An In atom occupying a Mg lattice site (next to 8 Pt and 4 Zn) in ordered Mg₀.₇₅Zn₀.₂₅Pt (C2/m) (1 of 12 replaced) was studied in DFT (PBEsol) (remark: doubtful), where its density of states within about 0.4 eV of the Fermi energy equals 0.252 states/eV per atom. Within DD-RSH-CAM, Cl substituting for S in Cu2GaAlS2Se2 (C2) (25% Cl) is found to have a calculated largest spacing between adjacent energy levels near the Fermi level of 1.184 eV and a calculated HOMO-LUMO gap of 0.000 eV. Au4GeBi2 (P21/m) was studied in r2SCAN meta-GGA, where its calculated energy gap equals 0.00 eV. The (001) surface of MnZrS3 (P21/m) (14.4 Å film) was studied in HSE06 hybrid DFT, where its highest spin moment of any atom equals 4.466 Bohr magnetons. A neutral N vacancy (next to 1 Ti and 5 Zr) in Zr3TiN4 (Cmmm) (32-atom cell, from the pure elements) was studied in DFT (PBEsol), where its defect formation energy equals 3.31 eV. Neutral interstitial O in RaCoTeO₆ (P312) (27-atom cell, chemical potentials of the pure elements) was studied in DFT (PBEsol), where its defect formation energy equals 2.38 eV. Within LDA+U, ScCr₂AlO₆ (R3) is found to have a highest spin moment of any atom of 2.854 Bohr magnetons. Within r²SCAN+D3(BJ), the (110) surface of SrTl (Pm-3m) (11.4 Å film) is found to have a vacuum work function of 2.88 eV. Within DFT-LDA, NaGeSb (10-10) (P6₃mc) (13.9 Å thick film) is found to have a vacuum work function of 3.71 eV. A neutral vacancy on the Co sublattice in RuCo₂CuAl₄ (R-3m) (32-atom simulation cell) was studied in optPBE-vdW, where its density of states within about 0.4 eV of the Fermi energy equals 0.513 states/eV per atom. Within HSE12, AlB₃N₄ (11-20) (R3m) (5.4 Å thick film) is found to have an E_vac − E_VBM of 6.55 eV. Within optPBE-vdW, a Mn atom occupying a Ni lattice site in V₆IrNi (Pm-3) (1 of 4 replaced) (remark: doubtful: it includes the strain energy of another functional's geometry) is found to have a substitution energy of -0.27 eV. A Ge atom occupying a Cr lattice site in CrIr₃ (Pm-3m) (1 of 8 replaced) was studied in r2SCAN meta-GGA, where its substitution energy equals 1.12 eV. Ta₄MoSi₃C₈ (P3m1) was studied in PBEsol+DMFT, where its largest paramagnetic-state d-shell local moment at long times equals 0.290 Bohr magnetons and its highest instantaneous on-site magnetic moment of the d electrons equals 1.783 Bohr magnetons. Within r2SCAN meta-GGA, a neutral vacancy on the Al sublattice (site 2 of 4) in GaAl₂N₂P (P1) (24-atom simulation cell) is found to have a largest host-atom relaxation distance of 0.608 angstrom. Within DFT (PBEsol), AuCu₃Sn₂Bi₂ (P3m1) is found to have an a of 4.293 angstrom and a lattice parameter c of 10.36 angstrom. Within DFT (PBEsol), a (111) film of Ir6Al2B (about 9 Å thick (on the ordered crystal's own axes), with Cd for the outermost Al) is found to have a density of states within about 0.2 eV of the Fermi energy of 0.811 states/eV per atom. Within optPBE-vdW, a neutral vacancy on the Pd sublattice in Ca₂RhPdN (P4/mmm) (40-atom cell, chemical potentials of the pure elements) (remark: doubtful: it includes the strain energy of another functional's geometry) is found to have a defect formation energy of 0.81 eV. Within DFT (PBEsol), Ti₂WGe₂ (1 0 0) (P4/mbm) (13.2 Å thick film) is found to have a density of states within about 0.2 eV of the Fermi energy of 0.642 states/eV per atom. Within DFT (PBEsol), a Pb atom occupying an In lattice site (site 3 of 3) in Sc₄In₃N₇ (Imm2) (1 of 6 replaced) is found to have a substitution energy of 2.32 eV. A Zn atom occupying an Al lattice site in ordered In₀.₈Al₀.₂P₀.₈As₀.₂ (I-4m2) (1 of 5 replaced) was studied in r²SCAN+rVV10, where its substitution energy equals 1.42 eV. PdTe₅ (1 0 0) (P2/m) (5.1 Å thick film) was studied in r2SCAN meta-GGA, where its surface energy equals 0.31 J/m^2. The (100) surface of Pd2Cu2InSn (I4mm) (3.8 Å film) was studied in BEEF-vdW (remark: doubtful: it includes the strain energy of another functional's geometry), where its surface energy equals 0.93 J/m^2. Within DFT (PBEsol), a Cd atom occupying a Sc lattice site (site 1 of 2) in MgSc₂SnN₄ (Pmm2) (1 of 8 replaced) (remark: doubtful: the moment doesn't fit the electron count, so bands are partly filled on this k-mesh) is found to have a calculated largest spacing between adjacent energy levels near the Fermi level of 0.585 eV and a calculated HOMO-LUMO gap of 0.000 eV. Within HSE06 hybrid DFT, an Ir atom occupying a Si lattice site in β-strontium orthosilicate (P2₁/c) (1 of 4 replaced) (remark: doubtful: the result may have an error that comes from the set-up or the analysis) is found to have a highest spin moment of any atom of 1.381 Bohr magnetons. Within optB88-vdW, the (110) surface of Nb8In (I4/mmm) (6.9 Å film) is found to have a density of states within about 0.2 eV of the Fermi energy of 1.408 states/eV per atom. Within PBEsol+DMFT, a neutral vacancy on the Al sublattice in V₂AlN (R-3m) (28-atom simulation cell) is found to have a largest paramagnetic-state d-shell local moment at long times of 0.359 Bohr magnetons and a highest instantaneous on-site magnetic moment of the d electrons of 1.868 Bohr magnetons. Sb₃AsSe₆ (P2₁/m) was studied in HISS, where its electron band mass equals 0.22 mₑ. Within HSE06 hybrid DFT, In substituting for Al in NbIrCuAl (F-43m) (1 in 8) (remark: doubtful: it includes the strain energy of another functional's geometry) is found to have a substitution energy of 1.19 eV. A neutral P vacancy (site 3 of 4) in In6P4AsSb (C2) (36-atom cell, from the pure elements) was studied in DFT (PBEsol), where its defect formation energy equals 2.30 eV. A two-dimensional (2D) nanosheet of InGaSSe₂ (R3m) (number of layers: 2) was studied in r²SCAN+D3(BJ), where its mean nearest-neighbour distance equals 2.429 angstrom, its vertical height h between the lowest and highest atoms equals 15.75 angstrom and its mean layer spacing equals 9.486 angstrom. Within rev-vdW-DF2, Cl substituting for Br in AcHBrI (R3m) (1 in 7) is found to have a substitution energy of -0.32 eV.